compound & space group & method & average DOS within approximately ±0.4 eV of the Fermi level [states/eV per atom] \\
\hline
Pt3In2 & P63/mmc & HSE06 & 0.162 \\